DFT results

formula, case, functional, remark, result
clean Si(001)-(2×1) surface, "reaction PCl3(g) → PCl2* + Cl* (dissociative adsorption; the two halves go to opposite ends of two neighbouring dimers) at whichever two nearby dimer atoms give the lowest path (bare Si and bare Si), periodic surface cell, 2.36 nm²", HSE06-D3(BJ)//r2SCAN+rVV10, r2SCAN+rVV10 missed its lab check on barriers, activation barrier from the adsorbed state 0.55 eV; TS energy vs. separated reactants -0.63 eV; backward reaction barrier 2.41 eV
bare TiN(100) surface, "reaction C2H3O2* → C2H3O* + O* at a full inhibitor layer of acetic acid (bound by AcOH → C2H3O2* + ½ H2; 5.6 per nm²), simulation cell cross-section 1.78 nm²", r2SCAN+rVV10, this method missed its lab check on layers' densities and losses, reaction barrier 2.25 eV
"amorphous SiO2 after drying, with exposed, strained Si and a free OH coverage of 1.4 per nm²", "reaction HfCl4 → HfCl3* + Cl* (opening one of the surface's Si-O bonds), simulation cell cross-section 1.45 nm²", optB88-vdW//r2SCAN+rVV10, r2SCAN+rVV10 missed its lab check on barriers; a higher saddle may lie on the way; one patch of a glass that a learned potential made; the slab has a lower form, Ea from the adsorbed state 0.39 eV; apparent activation energy relative to the separated reactants -0.86 eV
otherwise chlorine-covered silicon (001)-(2×1) surface with SB steps in the rebonded configuration, "reaction Cl* + H* → HCl(g) (recombinative desorption) at two neighbouring rebonded atoms at a step's foot (Ge-Cl and Ge-H), periodic surface cell, 4.73 nm²", RPBE//r2SCAN+rVV10, "r2SCAN+rVV10 missed its lab check on barriers; a state with two lone dangling bonds may have a lower, spin-polarized form; the saddle may be that of another motion", "activation energy Ea 1.61 eV; energy barrier of the reverse surface reaction, from adsorbed products 0.04 eV; energetic span of the reaction path, desorption included (largest rise from any state to a later one) 1.79 eV"
"Ru(0001) surface, no adsorbates or surface termination groups", "reaction AlCl3 → AlCl2* + Cl* (dissociative adsorption), periodic surface cell, 1.01 nm²", r2SCAN+rVV10, this method missed its lab check on barriers; a barrierless path may exist, activation barrier from the adsorbed state 0.03 eV; TS energy vs. separated reactants -2.60 eV; backward reaction barrier 0.31 eV
β-Si3N4(0001) terminated with 6.0 NH2 and 6.0 NH groups per nm², "reaction N-H* + SiMe3(NHSiMe3) → N-SiMe2(NHSiMe3)* + CH4 (first ligand exchange), slab area 1.50 nm² per cell", HSE06-D3(BJ)//r2SCAN+rVV10, r2SCAN+rVV10 missed its lab check on barriers, "Ea (from the adsorbed state) 2.33 eV; energy of the transition state with respect to the infinitely separated reactants 1.62 eV; reverse energy barrier from the product state before desorption 3.24 eV; overall barrier for reaction and desorption, taken as the largest uphill energy difference from any earlier to any later state 2.33 eV"
Cl/Ge(001)-(2×1), "reaction P(SiH3)3(g) + Cl* → P(SiH3)2* + SiH3Cl(g) (exchange with a surface group; the two bonds swap partners) at a surface Ge atom, periodic surface cell, 2.56 nm²", HSE06-D3(BJ)//r2SCAN+rVV10, not checked against measurements, "activation barrier from the adsorbed state 0.52 eV; TS energy vs. separated reactants 0.01 eV; energy barrier of the reverse surface reaction, from adsorbed products 0.71 eV; energetic span of the reaction path, desorption included (largest rise from any state to a later one) 0.52 eV"
a-HfO2 (6.7 OH/nm²), "reaction OH* + Hacac → acac* + H2O (Hacac = acetylacetone (enol)), simulation cell cross-section 1.19 nm²", r2SCAN+rVV10, this method missed its lab check on barriers; one patch of a glass that a learned potential made, Ea from the adsorbed state 0.36 eV; apparent activation energy relative to the separated reactants -1.05 eV
hydroxylated bixbyite In2O3(111) with 3.4×10¹⁴ cm⁻² bridging OH groups, "reaction O-H* + Sn(NMe2)4 → O-Sn(NMe2)3* + HNMe2 (first ligand exchange), periodic surface cell, 1.78 nm²", r2SCAN+rVV10, this method missed its lab check on barriers; a barrierless path may exist, "activation barrier from the adsorbed state 0.21 eV; TS energy vs. separated reactants -1.83 eV; energy barrier of the reverse surface reaction, from adsorbed products 0.63 eV; energetic span of the reaction path, desorption included (largest rise from any state to a later one) 0.39 eV"
bare Mo(110), "reaction [C4H10O3P]* + Mo(CO)6 → [C4H10O3P]Mo(CO)5* + CO at a full inhibitor layer of butylphosphonic acid (bound by BuPO3H2 → PC4H10O3* + ½ H2; 5.9 per nm²), 1.54 nm² cell", rev-vdW-DF2//r2SCAN+rVV10, "not checked against measurements; from a constrained structure, not a true saddle; its electronic state is in doubt", Ea from the adsorbed state 6.33 eV
hydroxylated alpha-Al2O3 (0001) surface with 15.3 bridging OH groups per square nanometre, "reaction O-AlCl2* + H2O → O-AlCl(OH)* + HCl (co-reactant's ligand exchange; following O-H* + AlCl3 → O-AlCl2* + HCl; the grafted Al is bonded to one O and two OH of the surface), periodic surface cell, 1.37 nm²", HSE06-D3(BJ)//r2SCAN+rVV10, r2SCAN+rVV10 missed its lab check on barriers; a lower path may exist; the products lie above the transition state; the saddle covers only part of the step, "activation barrier from the adsorbed state 0.33 eV; TS energy vs. separated reactants -0.33 eV; energetic span of the reaction path, desorption included (largest rise from any state to a later one) 0.99 eV"
Re(0001) with a terrace Cl density of 3.8 per nm², "etch step *ReCl3 + *Cl → ReCl4(g) (the Re is an adatom, and takes Cl from the terrace), 1.05 nm^2 surface supercell", RPBE//r2SCAN+rVV10, not checked against measurements; a higher saddle may lie on the way; a structure isn't fully relaxed; the path was followed in a higher electronic state, energy barrier 0.78 eV; transition-state energy relative to the adsorbed products 0.36 eV